Simulation summary

Calculations on Tl2ReCl5F (I4mm) with r²SCAN+rVV10 yield a cell volume per atom of 25 A^3/atom.